Calculated properties

1. Pt9YCa2 [C2/m, #12], hafnium replacing calcium (HfCa), 1/6 substitution: optB88-vdW (remark: doubtful: it includes the strain energy of another functional's geometry) substitution energy 0.9 eV
2. VNbTa2O10 [Amm2, #38], neutral vacancy on the oxygen sublattice (v_O) (site 1 of 6), 28-atom host supercell: PBEsol+DMFT long-time d-shell moment in the paramagnet (maximum over sites) 0.964 μB, maximum equal-time d-shell moment 1.569 μB
3. Co6PdMn [P-6m2, #187]: PET-OMat-S (machine-learned potential) bulk modulus 142 GPa
4. BiInAu2Ba(100) surface [I-4m2, #119], 9.4-Å-thick slab: r2SCAN average nearest-neighbour interatomic distance 2.932 Å, geometric slab thickness excluding atomic radii 7.478 Å, shortest interatomic distance 2.718 Å
5. Ag7Cu2 [P-31m, #162]: PBEsol formation energy per atom 0.1 eV/atom
6. AlAg5La6 [Cmmm, #65]: optPBE-vdW average DOS within approximately ±0.4 eV of the Fermi level 1.069 states/eV per atom
7. Ni4TiHf2Ge4 [Immm, #71], neutral antisite germanium on the nickel sublattice (GeNi), relative to the pure elements, supercell of 33 atoms: HSE06 (remark: doubtful: it includes the strain energy of another functional's geometry) E_f 2.3 eV
8. α-molybdenum trioxide, silver replacing molybdenum (AgMo), 12.5% Ag-doped: r2SCAN+rVV10 unit-cell edge length a 13.76 Å, b 3.720 Å, lattice constant c 3.912 Å, mean dopant–neighbour distance over the 4 closest atoms 1.992 Å, ΔV/V (per-atom volumes) 1.209 %
9. Hf3Fe8Ga [Cm]: r2SCAN unit-cell edge length a 8.516 Å, b 4.917 Å, lattice constant c 8.502 Å
10. Au5Pd5Sc2 [C2/m, #12], neutral vacancy on the gold sublattice (VAu) (next to 2 Au, 8 Pd and 2 Sc), relative to the pure elements, supercell of 36 atoms: r2SCAN+SOC (remark: doubtful: it includes the strain energy of another functional's geometry) E_f 1.7 eV
11. BaYPt2P2 [P-3m1], neutral P interstitial, 24-atom cell: HSE06 average DOS within approximately ±0.4 eV of the Fermi level 0.262 states/eV per atom
12. indium niobate [P2/c, #13]: HSE03 computed band gap 4.6 eV
13. AlCdCl4 [P-1, #2], sheet, 1L: HSE06+D3 computed band gap 4.0 eV
14. GeSi11 [C222], Sb substituting for Ge, 1 in 4: HSE06 computed largest gap near EF 1.016 eV, computed gap between the highest occupied and lowest unoccupied levels 0.000 eV
15. In2Te3 [R-3c], (0001) surface, 6.7 Å film: PBEsol surface energy σ 0.2 J/m²
16. NiLaO3 [R-3c, #167], vanadium replacing nickel, 12.5% V-doped: HSE06 cell spin magnetic moment 9 μB, maximum atom-resolved spin moment 1.683 μB
17. titanium trisulfide [P21/m, #11], cobalt replacing titanium (CoTi), 12.5% Co-doped: r2SCAN+rVV10 unit-cell edge length a 4.950 Å, b 3.429 Å, lattice constant c 8.892 Å, mean dopant–neighbour distance over the 8 closest atoms 2.593 Å, ΔV/V (per-atom volumes) 0.745 %
18. AlCuIrTi [F-43m, #216], neutral antisite titanium on the aluminum sublattice (TiAl), 32-atom host supercell: r2SCAN+SOC average DOS within approximately ±0.4 eV of the Fermi level 0.596 states/eV per atom
19. clinopyroxene cobalt metagermanate, aluminum replacing germanium (AlGe), 1/8 substitution: r2SCAN unit-cell edge length a 9.606 Å, b 8.959 Å, lattice constant c 5.140 Å, mean dopant–neighbour distance over the 4 closest atoms 1.771 Å, ΔV/V (per-atom volumes) -1.328 %
20. ScFeGe [I4/mmm], Zn substituting for Ge, 1 in 10: SevenNet-0 (machine-learned potential) (remark: doubtful: it relaxed to a cell whose proportions differ from the given one's by over 8%) substitution energy 1.0 eV
21. V3Te2 [I4/mmm, #139], phosphorus replacing tellurium (P_Te), 1/10 substitution: r2SCAN+D3(BJ) substitution energy -0.5 eV
22. H2Cu3O2F4 [P21/c], Cl substituting for O, 1 in 8: PBEsol (remark: not the ground state) substitution energy 1.5 eV
23. ZnCs3H5 [I4/mcm, #140], gold replacing zinc (AuZn), 1/4 substitution: r2SCAN+D3(BJ) cell spin magnetic moment 1 μB, maximum atom-resolved spin moment 0.172 μB
24. GeGa2O4 [Ama2, #40], nitrogen replacing oxygen (NO) (site 1 of 3), 1/24 substitution: r2SCAN0 computed gap between the highest occupied and lowest unoccupied levels 3.397 eV, cell spin magnetic moment 1 μB, maximum atom-resolved spin moment 0.690 μB
25. Cu5Pt2Ge [Pbam, #55]: r2SCAN formation energy per atom -0.2 eV/atom
26. LaSrSi3 [Cmcm, #63]: PBEsol average DOS within approximately ±0.2 eV of the Fermi level 0.553 states/eV per atom
27. rock-salt mercury sulfide: HSE06 computed band gap 0.0 eV; vs experiment: HgS (P3121): band gap 2.1 eV (red form)
28. WYB4 [Pbam, #55]: HSE06 computed largest gap near EF 0.467 eV, computed gap between the highest occupied and lowest unoccupied levels 0.467 eV
29. RbNaZnS2 [C2/c], (001) surface, 10.6 Å film: MS1 electron affinity (EA) 1.8 eV
30. Pt5Ba2Si [I4mm, #107], lead replacing silicon (PbSi), 1/4 substitution: r2SCAN average DOS within approximately ±0.4 eV of the Fermi level 0.341 states/eV per atom
31. Pd7ScGe2(100) surface [I4/mmm, #139], 4.0-Å-thick slab: PBEsol (remark: doubtful) average DOS within approximately ±0.2 eV of the Fermi level 0.455 states/eV per atom
32. Ru2SrGeP [I4mm, #107], neutral interstitial oxygen atom (O_i), 25-atom host supercell: LDA average DOS within approximately ±0.4 eV of the Fermi level 0.375 states/eV per atom